interstitial H near the a-HfO<sub>2</sub>/a-InGaZn<sub>4</sub>O<sub>7</sub> interface, 5.8 Å inside a-HfO<sub>2</sub> from interface 2, coordinated by 1 O (q = +1) or 2 Hf (q = -1); HSE06 hybrid DFT (remark: one site in one model; one charge is only metastable; its depth differs with its charge; this method missed its lab check; includes rebonding); vertical level above valence band of amorphous InGaZn4O7 (charge 0 to +1) 0.30 eV; relaxation energy after the vertical transition (charge 0 to +1) 5.69 eV; mass-weighted displacement ΔQ between the charge states (+1/0) 20.7 amu^½ Å
missing O atom near the interface of amorphous Al<sub>2</sub>O<sub>3</sub> with amorphous InGaZn<sub>4</sub>O<sub>7</sub>, z = 5.0 Å into a-InGaZn<sub>4</sub>O<sub>7</sub> (z = 0 at interface 1), bonding neighbors: 1 Ga, 3 Zn; HSE06 hybrid DFT (remark: one site in one model; one charge is only metastable; the glass itself may hold the carrier; includes a wider rearrangement of the stack; a lower structure may be missing; this method missed its lab check; includes rebonding); vertical level above valence band of amorphous InGaZn4O7 (charge +1 to +2) 0.06 eV; relaxation energy after the vertical transition (charge +1 to +2) 2.46 eV; mass-weighted displacement ΔQ between the charge states (+2/+1) 42.4 amu^½ Å